Computed values

## monoclinic AlGa5As2Sb4 (C2, no. 5)
PBEsol0 results
theoretical lowest direct bandgap: 1.427 eV

## C14H16Cl2N2O6 (P-1), +1.2% biaxial strain in the (100) plane
DD-r2SCANH results
theoretical lowest direct bandgap: 4.168 eV

## monoclinic BiAs7S12 (Pm, no. 6)
B3PW91 results
theoretical lowest direct bandgap: 2.111 eV

## tetragonal CClP (I4mm, no. 107)
rVV10 results
theoretical lowest direct bandgap: 3.029 eV

## tetragonal Ge2Mg2STe3 (P4/mmm, no. 123)
vdW-DF2 results
remark: doubtful: the gap is so narrow that the bands may be crossed or inverted
theoretical lowest direct bandgap: 0.503 eV

## cubic ZnKRbTe (F-43m, no. 216)
HSE06 results
theoretical lowest direct bandgap: 2.280 eV

## orthorhombic NaO2Cl (Cmcm, no. 63)
B1WC results
theoretical lowest direct bandgap: 4.566 eV

## monoclinic Mg2GeSiO6 (Cc, no. 9), uniaxially strained by +2.4% along [001]
PBE0@PBE results
theoretical lowest direct bandgap: 6.183 eV

## rhombohedral Sr2AsCl (R-3m, no. 166)
GLLB-SC results
theoretical lowest direct bandgap: 3.394 eV

## Li2Ge2Se3 (C2/m)
PBEsol results
theoretical lowest direct bandgap: 0.936 eV

## Sr2Ge3Se8 (C2/m), at 2 GPa
HSE06 results
theoretical lowest direct bandgap: 0.536 eV

## triclinic Ga2TeSe2 (P1, no. 1)
GLLB-SC results
theoretical lowest direct bandgap: 2.095 eV